Computed values

## Ru in P63/mmc, Ti_Ru-O_i pair, 3.13 Å pair in a 96-site cell, 2 host atoms common to both first shells, O–Ru coordination number 4
RPBE on rescaled r²SCAN geometries results
remark: not checked against measurements; may not be converged with the k-mesh
pair binding energy (positive when binding is favorable): 0.027 eV

## H interstitial at Si3N4/polar Al0.25Ga0.75N interfaces, in a-Si3N4, 0.1 Å from the Si3N4/Al0.25Ga0.75N(000-1) interface (N face, interface 2), bound to 1 N for q = +1 and 1 Si for q = -1
DFT-HSE06 results
remark: one site in one model; one charge is only metastable; the H stays a proton, with its electrons on the stack's own atoms; this method missed its lab check; includes rebonding
ε_vert(0→+1) − E_VBM(Al0.25Ga0.75N): 1.43 eV
E(q = +1, geometry of q = 0) − E(q = +1, relaxed geometry): 3.70 eV
offset ΔQ of the potential energy minima in the configuration coordinate diagram, +1/0: 10.2 amu^½ Å

## Ta2N in P-31m, Cd diffusion via vacancies, substitutional on the Ta site, paired with V_Ta
DFT-r2SCAN results
QTAIM (Bader) net atomic charge of Cd at the saddle point: 0.24 e
m_Cd at the TS: 0 Bohr magnetons
relaxation volume at the saddle point: 2.6 Å³
nearest cadmium-nitrogen distance at the transition state: 2.34 Å
nearest cadmium-tantalum distance at the transition state: 2.92 Å

## amorphous form of InGaZnO4, O atom (bonded to 1 In, 1 Ga and 2 Zn; 2.88 Å from the defect) at an O vacancy holding one H (charge -1; as H on metal; the missing O was bonded to 1 In, 2 Ga and 1 Zn; nearest metals Zn at 1.9 Å, Ga at 1.9 Å, In at 2.5 Å, Ga at 2.9 Å and Ga at 3.1 Å)
HSE06 on r²SCAN geometries results
remark: such values missed their lab check; a learned potential made the glass; it may ionize in a larger cell; metals trap two of the electrons, and in HSE06 such forms are almost never as stable as charge +1; includes a lasting rearrangement of the glass
¹⁷O QCC (C_Q): 2.45 MHz